HSE predicts that rhombohedral Zr2CO in R3m, rhombohedral (same cell size and shape as Ti2CO) has a near-Fermi-level density of states (DOS, window half-width ≈ 0.2 eV) of 0.110 states/eV per atom.

GGA-PBEsol gives NaCl-type InTe (-1.2% isotropic strain within the (111) plane) a near-Fermi-level density of states (DOS, window half-width ≈ 0.2 eV) of 0.453 states/eV per atom, a mean carrier speed at the Fermi energy of 10.24 10⁵ m/s, an energy relative to the unstrained structure of 1.691 meV atom⁻¹ and an average in-plane stress (tensile positive) of -0.769 GPa.

r²SCAN predicts that rhombohedral BaPdCuGa in R3m, rhombohedral (-1.5% isotropic strain within the (0001) plane) has a near-Fermi-level density of states (DOS, window half-width ≈ 0.2 eV) of 0.593 states/eV per atom, a mean carrier speed at the Fermi energy of 5.436 10⁵ m/s and an average in-plane stress (tensile positive) of -2.275 GPa.

HSE predicts that hexagonal Ca3ZnAl3Ge2 in P-62m, hexagonal has a near-Fermi-level density of states (DOS, window half-width ≈ 0.2 eV) of 0.266 states/eV per atom.